DFT results

Task: estimate the MS1 result for V_Au^{×} in Co2AuSe4 (I41/amd) (28-atom simulation cell).
Answer: density of electronic states g(E) within roughly 0.4 eV on either side of the Fermi level 0.405 states/eV per atom

Task: estimate the r²SCAN result for Cl_C (site 1 of 2) in 4H-silicon carbide (P63mc) (substitution level 1/16).
Answer: substitution energy 5.15 eV

Task: estimate the r2SCAN+SOC result for the (110) face of V8Au (I4/mmm) (6.3 Å slab).
Answer: density of electronic states g(E) within roughly 0.2 eV on either side of the Fermi level 1.534 states/eV per atom

Task: estimate the r²SCAN result for CsKMg2Sb2 (P4mm).
Answer: unit-cell parameter a 4.880 Å and c-axis lattice parameter 8.853 Å